Task: estimate the r2SCAN+D3(BJ) result for C12H14Ru (P212121).
Answer: lowest q = 0 optical phonon frequency ν_opt (minus sign if imaginary) 24.46 cm⁻¹

Task: estimate the MS-PBEl result for SnCl2F (I4/mmm).
Answer: formation energy per atom -1.31 eV/atom

Task: estimate the DFT-PBEsol result for Hf2Ti2Mn3Ir (Pmmm) (+1.6% biaxial strain in the (100) plane).
Answer: lattice parameter a 3.039 angstrom, length of lattice vector b 4.412 angstrom, cell parameter along the c axis 8.813 angstrom, ρ 11.38 g/cc, mean nearest-neighbor separation 2.648 angstrom and shortest center-to-vertex distance in the Mn coordination polyhedron 2.607 angstrom

Task: estimate the HSE06+D3(BJ) result for Eu4PdCuZn2 (P-6m2).
Answer: magnetic moment per atom 3.71 Bohr magnetons per atom

Task: estimate the DFT-HSE06 result for ditantalum pentoxide (Cmmm) ([001]–[100] shear strain: +5.4%).
Answer: theoretical energy band gap 3.64 eV
Experimentally, unstrained Ta2O5 (phase not stated) has a band gap of 3.9 eV.

Task: estimate the AM05 result for AlIrLi2 (I4/mmm) (on the lattice of MgIrLi2) (remark: doubtful).
Answer: DOS near EF (about ±0.2 eV) 0.396 states/eV per atom and average vF 6.472 10⁵ m/s

Task: estimate the DFT-r2SCAN result for Ta3O8 (Pmma) (uniaxial strain ∥ [010]: -1.5%).
Answer: DOS near EF (about ±0.4 eV) 0.402 states/eV per atom, strain energy per atom 5.421 meV per atom and applied uniaxial stress (σ > 0 for tension) -8.437 GPa

Q: What does DFT-PBEsol give for ScNbMnFe (P4/nmm)?
A: The magnetic moment per atom is 0.08 Bohr magnetons per atom.